Simulation summary

isolated Cu adatom on a monolayer of Co grown pseudomorphically on Cu(100); r2SCAN+rVV10 (remark: not checked against measurements; the program warned about an electronic state; the added element's arrangement is assumed); activation barrier for atomic exchange between the adatom and the surface layer 0.849 eV
Mo_1 on Al(100); RPBE (remark: the same calculation in r2SCAN+rVV10 missed its lab check on barriers; the adatom is metastable, as it's lower once it enters or rearranges the surface; functionals disagree on its spin); activation barrier for atomic exchange between the adatom and the surface layer 0.110 eV
isolated W adatom on W(110) with 0.25 ML of Bi substituted into the surface layer; RPBE (remark: not checked against measurements; the adatom is metastable, as it's lower once it enters or rearranges the surface; it may sink or react before it hops; the added element's arrangement is assumed); activation barrier for atomic exchange between the adatom and the surface layer 0.684 eV
Mo monomer on Ta(110) with a quarter of the first-layer atoms replaced by Si; r2SCAN+rVV10 (remark: not checked against measurements; a lower route may have been missed; the added element's arrangement is assumed); activation barrier for atomic exchange between the adatom and the surface layer 1.042 eV
isolated Ir adatom on Ir(111) with 0.25 ML of Si substituted into the surface layer; r2SCAN+rVV10 (remark: not checked against measurements; probably depends on the cell's size; the program warned about an electronic state; the added element's arrangement is assumed); activation barrier for atomic exchange between the adatom and the surface layer 0.273 eV
Cu_1 on Mo(100); RPBE (remark: the same calculation in r2SCAN+rVV10 missed its lab check on barriers; probably depends on the cell's size); activation barrier for atomic exchange between the adatom and the surface layer 1.094 eV